Computed values

Bi2O7Te2 (C2/m), +1% axial strain in the [100] direction / r²SCAN / frequency of the lowest Γ-point optical mode (negative values denote imaginary frequencies): -61.80 cm^-1 / average high-frequency dielectric constant: 4.730 / directionally averaged long-wavelength refractive index: 2.175
Rb2SrSnTe4 (I-42m) / HSE06 / frequency of the lowest Γ-point optical mode (negative values denote imaginary frequencies): 46.69 cm^-1
Cu2AlBS4 (I-4), +1.6% biaxial strain in the (001) plane / HSE06 / frequency of the lowest Γ-point optical mode (negative values denote imaginary frequencies): 81.27 cm^-1
Mg2O6ScTa (R3) / PBEsol / frequency of the lowest Γ-point optical mode (negative values denote imaginary frequencies): 190.4 cm^-1 / average high-frequency dielectric constant: 4.356 / directionally averaged long-wavelength refractive index: 2.087 / ne − no: -0.031